{"formula": "non-crystalline InGaZnO4 formed by cooling at 270 kelvin per picosecond", "case": "Zn atom (bonded to 3 O; to 4 O without the defect; 2.72 Å from the defect) at interstitial H (charge -1; as a hydroxyl; nearest metals Ga at 2.4 Å, In at 2.5 Å, Zn at 2.6 Å, In at 2.7 Å and Zn at 2.7 Å)", "xc": "r²SCAN", "remark": "such values missed their lab check; a learned potential made the glass; it may ionize in a larger cell; metals trap two of the electrons, and in HSE06 such forms are almost never as stable as charge +1; includes a lasting rearrangement of the glass", "⁶⁷Zn quadrupole coupling C_Q (eQV_zz/h) [MHz]": -18.5, "asymmetry parameter η of the electric field gradient tensor": 0.53}